Simulation summary

one Se atom on free-standing monolayer 1H-WS2 with one S vacancy in the upper face
functional: transition-state theory on rev-vdW-DF2 on r2SCAN+rVV10 geometries
remark: not checked against measurements; bonds of the sheet break open; the guest pulls one of the sheet's atoms from its place; the atom probably desorbs more easily than it passes; rough, by a factor of ten or more; no tunnelling
log10 of the rate of crossing the barrier through the sheet in s⁻¹ (from where it lands from above, 25 °C): -125.0
log10 of the rate of crossing the barrier through the sheet in s⁻¹ (from where it lands from above, 400 °C): -48.4

single Cl2 molecule on freestanding monolayer h-BN with a pore formed by removing one N atom and its three neighbors and replacing the 6 edge atoms with O
functional: transition-state theory on r2SCAN+rVV10
remark: not checked against measurements; rough, by a factor of ten or more; no tunnelling
log10 of the permeation rate per pore in s⁻¹ from the gas at 1 bar and 25 °C: -22.9
log10 of the frequency factor in s⁻¹ for passage through a single pore from the gas at 1 bar, 25 °C: 3.6
log10 of the permeation rate per pore in s⁻¹ from the gas at 1 bar and 400 °C: -7.6
log10 of the frequency factor in s⁻¹ for passage through a single pore from the gas at 1 bar, 400 °C: 4.2

individual Ar atom on a suspended single-layer h-BN membrane with an isolated boron monovacancy
functional: transition-state theory on rev-vdW-DF2 on r2SCAN+rVV10 geometries
remark: not checked against measurements; rough, by a factor of ten or more; no tunnelling
log10 of the permeation rate per pore in s⁻¹ from the gas at 1 bar and 25 °C: -81.2
log10 of the permeation rate per pore in s⁻¹ from the gas at 1 bar and 400 °C: -32.8

Br/1H-WS2 (one Br atom, free-standing monolayer, one top-side V_S)
functional: transition-state theory on rev-vdW-DF2 on r2SCAN+rVV10 geometries
remark: not checked against measurements; bonds of the sheet break open; the atom probably desorbs more easily than it passes; rough, by a factor of ten or more; no tunnelling
log10 of the rate of crossing the barrier through the sheet in s⁻¹ (from where it lands from above, 25 °C): -127.5
log10 of the rate of crossing the barrier through the sheet in s⁻¹ (from where it lands from above, 400 °C): -49.7

one F atom on free-standing monolayer h-BN with a four-atom hole (one N and its three neighbours) whose 6 rim atoms are replaced by O
functional: transition-state theory on RPBE-D3(0) on r2SCAN+rVV10 geometries
remark: not checked against measurements; rough, by a factor of ten or more; no tunnelling
base-10 logarithm of the through-sheet barrier-crossing rate in s⁻¹ (from the landing position, 25 °C): -18.3
base-10 logarithm of the through-sheet barrier-crossing rate in s⁻¹ (from the landing position, 400 °C): -0.6

one Se atom on free-standing monolayer h-BN with a divacancy
functional: transition-state theory on HSE06-D3(BJ) on r2SCAN+rVV10 geometries
remark: not checked against measurements; bonds of the sheet break open; only between two bound sites, not for getting free; leaving the opening costs more; rough, by a factor of ten or more; no tunnelling
base-10 logarithm of the through-sheet barrier-crossing rate in s⁻¹ (from the landing position, 25 °C): 6.3
base-10 logarithm of the through-sheet barrier-crossing rate in s⁻¹ (from the landing position, 400 °C): 9.8

one Kr atom on free-standing monolayer h-BN with a ten-atom hole (two fused rings) whose 8 rim atoms each carry one H, the relaxed defect's two sides differ, and one is called the upper
functional: transition-state theory on RPBE-D3(0) on r2SCAN+rVV10 geometries
remark: not checked against measurements; rough, by a factor of ten or more; no tunnelling
log10 of the permeation rate per pore in s⁻¹ from the gas at 1 bar and 25 °C: 4.3
log10 of the permeation rate per pore in s⁻¹ from the gas at 1 bar and 400 °C: 5.4

one N2 molecule on free-standing graphene with a six-atom hole (one ring) whose 6 rim atoms are replaced by N
functional: transition-state theory on HSE06-D3(BJ) on r2SCAN+rVV10 geometries
remark: not checked against measurements; rough, by a factor of ten or more; no tunnelling
log10 of the permeation rate per pore in s⁻¹ from the gas at 1 bar and 25 °C: -1.2
log10 of the permeation rate per pore in s⁻¹ from the gas at 1 bar and 400 °C: 2.6

one C atom on free-standing monolayer 1H-WS2 with one S vacancy in the upper face
functional: transition-state theory on r2SCAN+rVV10
remark: not checked against measurements; bonds of the sheet break open; only between two bound sites, not for getting free; rough, by a factor of ten or more; no tunnelling
log10 of the rate of crossing the barrier through the sheet in s⁻¹ (from where it lands from above, 25 °C): -74.8
log10 of the prefactor for crossing the barrier through the sheet in s⁻¹ (from where it lands from above, 25 °C): 13.1
log10 of the rate of crossing the barrier through the sheet in s⁻¹ (from where it lands from above, 400 °C): -25.8
log10 of the prefactor for crossing the barrier through the sheet in s⁻¹ (from where it lands from above, 400 °C): 13.1

atomic Cl (one atom) on free-standing graphene with a single-ring hexavacancy lined by 6 N atoms in place of its rim carbons
functional: transition-state theory on RPBE-D3(0) on r2SCAN+rVV10 geometries
remark: not checked against measurements; rough, by a factor of ten or more; no tunnelling
base-10 logarithm of the through-sheet barrier-crossing rate in s⁻¹ (from the landing position, 25 °C): 0.1
base-10 logarithm of the through-sheet barrier-crossing rate in s⁻¹ (from the landing position, 400 °C): 6.7

single N2 molecule on pristine free-standing 2D SiO2 (hexagonal bilayer)
functional: transition-state theory on RPBE-D3(0) on r2SCAN+rVV10 geometries
remark: not checked against measurements; rough, by a factor of ten or more; no tunnelling
log10 of the permeation rate per pore in s⁻¹ from the gas at 1 bar and 25 °C: -11.9
log10 of the permeation rate per pore in s⁻¹ from the gas at 1 bar and 400 °C: -2.4

one Ne atom on free-standing graphene with a divacancy whose 4 rim atoms are replaced by O
functional: transition-state theory on HSE06-D3(BJ) on r2SCAN+rVV10 geometries
remark: not checked against measurements; rough, by a factor of ten or more; no tunnelling
log10 of the permeation rate per pore in s⁻¹ from the gas at 1 bar and 25 °C: -41.0
log10 of the permeation rate per pore in s⁻¹ from the gas at 1 bar and 400 °C: -14.9

one hydrogen atom on defect-free free-standing single-layer hexagonal BN
functional: transition-state theory on RPBE-D3(0) on r2SCAN+rVV10 geometries
remark: not checked against measurements; bonds of the sheet break open; the atom probably desorbs more easily than it passes; rough, by a factor of ten or more; no tunnelling
base-10 logarithm of the through-sheet barrier-crossing rate in s⁻¹ (from the landing position, 25 °C): -39.4
base-10 logarithm of the through-sheet barrier-crossing rate in s⁻¹ (from the landing position, 400 °C): -11.2

one He atom on free-standing graphene with a divacancy whose 4 rim atoms are replaced by N
functional: transition-state theory on RPBE-D3(0) on r2SCAN+rVV10 geometries
remark: not checked against measurements; rough, by a factor of ten or more; no tunnelling
log10 of the permeation rate per pore in s⁻¹ from the gas at 1 bar and 25 °C: -22.7
log10 of the permeation rate per pore in s⁻¹ from the gas at 1 bar and 400 °C: -6.4

one Ne atom on free-standing pristine monolayer 1T-PtSe2
functional: transition-state theory on rev-vdW-DF2 on r2SCAN+rVV10 geometries
remark: not checked against measurements; bonds of the sheet break open; may not be converged; rough, by a factor of ten or more; no tunnelling
log10 of the permeation rate per pore in s⁻¹ from the gas at 1 bar and 25 °C: -85.0
log10 of the permeation rate per pore in s⁻¹ from the gas at 1 bar and 400 °C: -34.1

one He atom on free-standing pristine monolayer 1H-WS2
functional: transition-state theory on HSE06-D3(BJ) on r2SCAN+rVV10 geometries
remark: not checked against measurements; rough, by a factor of ten or more; no tunnelling
log10 of the permeation rate per pore in s⁻¹ from the gas at 1 bar and 25 °C: -95.5
log10 of the permeation rate per pore in s⁻¹ from the gas at 1 bar and 400 °C: -38.7

unsupported defect-free hexagonal BL SiO2 carrying a single nitrogen atom
functional: transition-state theory on RPBE-D3(0) on r2SCAN+rVV10 geometries
remark: not checked against measurements; the atom probably desorbs more easily than it passes; rough, by a factor of ten or more; no tunnelling
base-10 logarithm of the through-sheet barrier-crossing rate in s⁻¹ (from the landing position, 25 °C): 3.5
base-10 logarithm of the through-sheet barrier-crossing rate in s⁻¹ (from the landing position, 400 °C): 7.6

one Br atom on free-standing monolayer h-BN with a divacancy
functional: transition-state theory on HSE06-D3(BJ) on r2SCAN+rVV10 geometries
remark: not checked against measurements; bonds of the sheet break open; only between two bound sites, not for getting free; leaving the opening costs more; rough, by a factor of ten or more; no tunnelling
base-10 logarithm of the through-sheet barrier-crossing rate in s⁻¹ (from the landing position, 25 °C): -0.9
base-10 logarithm of the through-sheet barrier-crossing rate in s⁻¹ (from the landing position, 400 °C): 6.4

atomic Kr (one atom) on free-standing graphene with a single-ring hexavacancy lined by 6 O atoms in place of its rim carbons
functional: transition-state theory on rev-vdW-DF2 on r2SCAN+rVV10 geometries
remark: not checked against measurements; rough, by a factor of ten or more; no tunnelling
log10 of the permeation rate per pore in s⁻¹ from the gas at 1 bar and 25 °C: -7.1
log10 of the permeation rate per pore in s⁻¹ from the gas at 1 bar and 400 °C: 0.1